SevenNet-l3i5 (machine-learned potential) gives Al4As5In2P (space group P3m1) (same cell size and shape as Ga2Al4As5P) a shear modulus (Hill average) of 24.31 GPa, a Young's modulus (Hill average) of 66.35 GPa, an elastic constant C11 of 117.9 GPa, an elastic constant C12 of 68.04 GPa, an elastic constant C13 of 56.93 GPa and an elastic constant C33 of 136.8 GPa.
PET-OMat-S+D3(BJ) (machine-learned potential) gives Cd2SnGeP4 (space group Aem2) a shear modulus (Hill average) of 31.06 GPa, a Young's modulus (Hill average) of 80.21 GPa, a highest zone-centre vibration of the computed cell of 388.4 cm⁻¹, an energy relative to the I-4 order of 26.85 meV/atom, a Poisson's ratio (Hill average) of 0.291 and a longitudinal speed of sound in a polycrystal of 4.730 km/s.
PET-OMat-S (machine-learned potential) predicts that Au9MnTi2 (space group P4/mmm) has a shear modulus (Hill average) of 11.25 GPa, a Young's modulus (Hill average) of 32.70 GPa, an elastic constant C11 of 128.1 GPa, an elastic constant C12 of 110.8 GPa, an elastic constant C13 of 108.2 GPa and an elastic constant C33 of 133.8 GPa.
EAM (force field) gives CoNi12Cu3 (space group P4/mmm) a shear modulus (Hill average) of 81.45 GPa, a Young's modulus (Hill average) of 210.8 GPa, an elastic constant C11 of 233.3 GPa, an elastic constant C12 of 139.9 GPa, an elastic constant C13 of 140.0 GPa and an elastic constant C33 of 232.6 GPa.